Calculated properties

[PET-OMat-S (machine-learned potential)] NbSi4TaTi2 (Pmmm, orthorhombic), neutral Si antisite on the Nb site, 32-atom supercell, elemental reference states: E_form = 1.15 eV
[DFT-PBEsol] inverse spinel MgGa2O4 (Imma), neutral H interstitial, 28-atom cell, from the pure elements: E_form = 2.06 eV
[PET-OMat-S (machine-learned potential)] Mo4S5Se3 (P3m1, trigonal), neutral Mo antisite on the Se site (site 3 of 3), 36-atom supercell, elemental reference states (remark: doubtful: it includes the strain energy of another functional's geometry): E_form = 4.26 eV
[DFT (LDA)] MnO6V2 (C2/m, monoclinic), neutral native O interstitial, 27-atom supercell, elemental reference states (remark: doubtful: it includes the strain energy of another functional's geometry): E_form = 0.93 eV
[DFT (LDA)] PdSe2 (Pbca, orthorhombic), neutral native Se interstitial, 24-atom cell, Se-rich growth conditions (remark: doubtful: it includes the strain energy of another functional's geometry): E_form = 2.39 eV
[SevenNet-l3i5+D3(BJ) (machine-learned potential)] MoSSe (P3m1, trigonal), neutral native Mo interstitial, 36-atom supercell, elemental reference states: E_form = 1.99 eV
[DFT-PBE] BiMgSbY (P4/nmm, tetragonal), neutral Y vacancy, 32-atom supercell, elemental reference states: E_form = 1.22 eV
[MACE-MPA-0+D3(BJ) (machine-learned potential)] C5Si4Sn (R3m, rhombohedral), neutral native C interstitial, 30-atom supercell, elemental reference states: E_form = 3.29 eV
[MACE-MPA-0 (machine-learned potential)] 2H-MoSe2, neutral Mo antisite on the Se site, 24-atom cell, Mo-rich growth conditions (remark: doubtful: it includes the strain energy of another functional's geometry): E_form = 3.16 eV
[DFT (r2SCAN)] TaNb3N4 (Cm), neutral N vacancy (next to 4 Nb and 2 Ta), 24-atom cell, from the pure elements: E_form = 4.95 eV
[DFT-PBEsol] O4Rb2W (P-1, triclinic), neutral O vacancy (site 2 of 3), 28-atom supercell, elemental reference states: E_form = 5.09 eV
[PET-MAD-S 1.6 (machine-learned potential)] Hg3Li (P63/mmc, hexagonal), neutral Li vacancy, in-plane strain: +1.2% biaxial, plane: (0001), cell size: 24 atoms, μ_Hg at the Hg-rich limit: E_form = 0.20 eV
[SevenNet-l3i5 (machine-learned potential)] BiF4Tl (P21, monoclinic), neutral Tl antisite on the Bi site, 24-atom supercell, elemental reference states: E_form = 2.30 eV
[DFT-PBEsol] BeSO4 (I-4), neutral Be vacancy, 30-atom cell, from the pure elements: E_form = 9.30 eV
[DFT-PBEsol] SrBiTe2F, neutral Te-on-Bi antisite in a sheet, 20-atom cell, from the pure elements (remark: doubtful: the k-mesh, or the interpolation on it, may be too coarse): E_form = 1.10 eV
[PET-OMat-S (machine-learned potential)] CaCd3 (Pm-3m, cubic), neutral native Cd interstitial, 32-atom cell, Cd-rich growth conditions: E_form = -0.67 eV